Simulation summary

Pu$_6$P$_5$Cl in No. 12 was studied in r²SCAN, where its DOS(E$_F$) (with SOC) equals 1.05 per eV per atom.
Pd5AlTe in P4/mmm was studied in r²SCAN, where its L* value equals 84, its CIE a* equals 1, its b* coordinate in CIELAB colour space equals 6 and its chroma C* equals 6.